{"formula": "ordered Zr0.5Ti0.5Pd", "sg": "P4/mmm", "xc": "SevenNet-l3i5 (machine-learned potential)", "minimum optical phonon frequency ω_min at the Γ point (imaginary modes negative) [cm-1]": 68.46}
{"formula": "CuNiSrSi", "sg": "R3m", "xc": "SevenNet-0 (machine-learned potential)", "minimum optical phonon frequency ω_min at the Γ point (imaginary modes negative) [cm-1]": 69.88}
{"formula": "ordered SnS0.2Se0.8", "sg": "C2/m", "xc": "DFT-PBEsol", "minimum optical phonon frequency ω_min at the Γ point (imaginary modes negative) [cm-1]": 32.88}
{"formula": "Sc4HfCu5", "sg": "P4/mmm", "xc": "PET-OMAD-S (machine-learned potential)", "minimum optical phonon frequency ω_min at the Γ point (imaginary modes negative) [cm-1]": 51.19}
{"formula": "Ga3In5Te2Se6", "sg": "Cm", "xc": "PET-OMAD-S+D3(BJ) (machine-learned potential)", "minimum optical phonon frequency ω_min at the Γ point (imaginary modes negative) [cm-1]": 32.18}
{"formula": "Sn2In2Sr3", "sg": "Immm", "xc": "DFT-PBEsol", "minimum optical phonon frequency ω_min at the Γ point (imaginary modes negative) [cm-1]": 33.43}
{"formula": "InZnCsP2", "sg": "C2/m", "xc": "DFT-PBEsol", "minimum optical phonon frequency ω_min at the Γ point (imaginary modes negative) [cm-1]": 36.91}
{"formula": "In2Ag13", "sg": "P-1", "xc": "PET-OMAD-S (machine-learned potential)", "minimum optical phonon frequency ω_min at the Γ point (imaginary modes negative) [cm-1]": 58.82}
{"formula": "Ni3PdSc4", "sg": "R-3m", "xc": "DFT-PBEsol", "minimum optical phonon frequency ω_min at the Γ point (imaginary modes negative) [cm-1]": 79.44}
{"formula": "GaRh2V", "sg": "P4/mmm", "xc": "PET-OMat-S (machine-learned potential)", "minimum optical phonon frequency ω_min at the Γ point (imaginary modes negative) [cm-1]": 107.8}
{"formula": "Mo2SSeTe2", "sg": "C2/m", "xc": "PET-MAD-S 1.6+D3(BJ) (machine-learned potential)", "minimum optical phonon frequency ω_min at the Γ point (imaginary modes negative) [cm-1]": 19.57}
{"formula": "AlIrTcTa", "sg": "F-43m", "xc": "DFT-PBEsol", "minimum optical phonon frequency ω_min at the Γ point (imaginary modes negative) [cm-1]": 159.6}
{"formula": "Ca2MgS3", "sg": "Immm", "xc": "PET-OMat-S+D3(BJ) (machine-learned potential)", "minimum optical phonon frequency ω_min at the Γ point (imaginary modes negative) [cm-1]": 111.4}
{"formula": "InAu2Ni", "sg": "I4/mmm", "xc": "SevenNet-l3i5 (machine-learned potential)", "minimum optical phonon frequency ω_min at the Γ point (imaginary modes negative) [cm-1]": 48.52}
{"formula": "ordered ZrS1.5Se0.5", "sg": "Pmn2_1", "xc": "PET-MAD-S 1.6+D3(BJ) (machine-learned potential)", "minimum optical phonon frequency ω_min at the Γ point (imaginary modes negative) [cm-1]": 18.41}
{"formula": "AuCu3Al2", "sg": "I41/amd", "xc": "PET-OMat-S (machine-learned potential)", "minimum optical phonon frequency ω_min at the Γ point (imaginary modes negative) [cm-1]": 55.51}
{"formula": "RuNi4Ga5", "sg": "P4/mmm", "xc": "DFT-PBEsol", "minimum optical phonon frequency ω_min at the Γ point (imaginary modes negative) [cm-1]": 66.38}
{"formula": "Nb2Ta4C5", "sg": "C2/m", "xc": "PET-OMat-S (machine-learned potential)", "minimum optical phonon frequency ω_min at the Γ point (imaginary modes negative) [cm-1]": 129.3}
{"formula": "CuGdO2", "sg": "R-3m", "xc": "rigid-ion Morse (force field)", "remark": "doubtful: it relaxed to a cell whose proportions differ from the given one's by over 8%", "minimum optical phonon frequency ω_min at the Γ point (imaginary modes negative) [cm-1]": 24.16}
{"formula": "SnPbMgS3", "sg": "P3m1", "xc": "PET-OMat-S (machine-learned potential)", "minimum optical phonon frequency ω_min at the Γ point (imaginary modes negative) [cm-1]": 49.39}
{"formula": "Zr8N2O", "sg": "C2/m", "xc": "DFT-PBEsol", "minimum optical phonon frequency ω_min at the Γ point (imaginary modes negative) [cm-1]": 30.80}
{"formula": "LaPtAuGa2", "sg": "P4/nmm", "xc": "DFT-PBEsol", "minimum optical phonon frequency ω_min at the Γ point (imaginary modes negative) [cm-1]": 47.42}
{"formula": "ZnAgPt2Sc4", "sg": "R-3m", "xc": "SevenNet-0 (machine-learned potential)", "minimum optical phonon frequency ω_min at the Γ point (imaginary modes negative) [cm-1]": 42.87}
{"formula": "AlCuAg", "sg": "P2_1/m", "xc": "MACE-MPA-0 (machine-learned potential)", "minimum optical phonon frequency ω_min at the Γ point (imaginary modes negative) [cm-1]": 78.42}
{"formula": "FeCoPt", "sg": "I4mm", "xc": "DFT-PBEsol", "minimum optical phonon frequency ω_min at the Γ point (imaginary modes negative) [cm-1]": 82.59}
{"formula": "Pt2Co3Fe5", "sg": "P4/mmm", "xc": "DFT-r2SCAN", "minimum optical phonon frequency ω_min at the Γ point (imaginary modes negative) [cm-1]": 55.55}
{"formula": "CuNi2Hf", "sg": "I4/mmm", "xc": "PET-OMat-S (machine-learned potential)", "minimum optical phonon frequency ω_min at the Γ point (imaginary modes negative) [cm-1]": 125.7}
{"formula": "Al4Cu2Ni3Pt", "sg": "P3m1", "xc": "EAM (force field)", "minimum optical phonon frequency ω_min at the Γ point (imaginary modes negative) [cm-1]": 36.00}
{"formula": "WNbGe4", "sg": "C2/m", "xc": "MACE-MPA-0 (machine-learned potential)", "minimum optical phonon frequency ω_min at the Γ point (imaginary modes negative) [cm-1]": 113.2}
{"formula": "Cr7V", "sg": "I4/mmm", "xc": "DFT-PBEsol", "minimum optical phonon frequency ω_min at the Γ point (imaginary modes negative) [cm-1]": 191.8}
{"formula": "InZn2Sb2", "sg": "P-3m1", "xc": "SevenNet-0 (machine-learned potential)", "minimum optical phonon frequency ω_min at the Γ point (imaginary modes negative) [cm-1]": 20.84}
{"formula": "V2Ti", "sg": "P6_3/mmc", "xc": "MEAM (force field)", "minimum optical phonon frequency ω_min at the Γ point (imaginary modes negative) [cm-1]": 112.6}